compound; symmetry; system; theory; remark; result
Mg3V2O8; Cmce; neutral V vacancy, V-rich; DFT (r2SCAN); -; "unrelaxed formation energy E_f 17.32 eV; ΔM_tot 1 μB"
orthorhombic Sr5Nb5O17; Pnnm; neutral O vacancy, 4g (0.29, 0.29, 0), oxygen-rich growth; DFT (r2SCAN); -; "unrelaxed formation energy E_f 6.86 eV; ΔM_tot 0.0 μB"
tetragonal La2Mn2O3Se2; I4/mmm; neutral La vacancy, La-rich growth conditions; DFT (r2SCAN); -; unrelaxed formation energy E_f 10.86 eV
CsCl-type SrS; -; neutral Sr vacancy, Sr-rich growth conditions; DFT (r2SCAN); -; "unrelaxed formation energy E_f 6.09 eV; ΔM_tot 0.0 μB"
BaCu(CO3)F2; Pbcm; neutral Ba vacancy, Ba-rich; DFT (r2SCAN); -; "unrelaxed formation energy E_f 10.81 eV; ΔM_tot 2 μB"
WPt6Cu5; Cmmm; neutral W vacancy, W-rich; DFT (r2SCAN); -; "unrelaxed formation energy E_f 1.38 eV; ΔM_tot 0.0 μB"
tetragonal Mg2Rh5GaB2; P4/mbm; neutral Mg vacancy, Mg-rich growth conditions; DFT (r2SCAN); -; "unrelaxed formation energy E_f 3.10 eV; ΔM_tot 0.0 μB"
double perovskite Ba2InTaO6; -; neutral O vacancy, O-rich growth conditions; DFT (r2SCAN); -; "unrelaxed formation energy E_f 6.18 eV; ΔM_tot 0.0 μB"
Er2RhSi3; P63/mmc; neutral Rh vacancy, Rh-rich; DFT (r2SCAN); -; "unrelaxed formation energy E_f 2.92 eV; change in the non-4f part of the net moment 0.0 μB"
Pt5InSi; P4/mmm; neutral In vacancy, In-rich; DFT (r2SCAN); ends as Pt on In's site beside a vacancy of Pt; "unrelaxed formation energy E_f 3.47 eV; ΔM_tot 0.0 μB"
LiBiF4; I41/a; neutral Bi vacancy, Bi-rich; DFT (r2SCAN); -; "unrelaxed formation energy E_f 12.98 eV; ΔM_tot 1 μB"
tetragonal FeGa5; I4/mcm; neutral Ga vacancy, 16l site at (0.15, 0.65, 0.15), under Ga-rich conditions; DFT (r2SCAN); -; "unrelaxed formation energy E_f 1.03 eV; ΔM_tot -0.4 μB"
CaCuBi; P63/mmc; neutral Cu vacancy, Cu-rich; r²SCAN+rVV10; -; "unrelaxed formation energy E_f -0.38 eV; ΔM_tot 0.0 μB"
yavapaiite-type BaGe(PO4)2; C2/m; neutral Ba vacancy, Ba-rich growth conditions; DFT (r2SCAN); -; "unrelaxed formation energy E_f 12.66 eV; ΔM_tot 1.9 μB"
NbPtSi; Pnma; neutral Pt vacancy, Pt-rich; DFT (r2SCAN); -; "unrelaxed formation energy E_f 2.65 eV; ΔM_tot 0.0 μB"
monoclinic Ti5VC6; C2/m; neutral Ti vacancy, 2a site (0, 0, 0), Ti-rich conditions; DFT (r2SCAN); -; "unrelaxed formation energy E_f 8.61 eV; ΔM_tot 0.0 μB"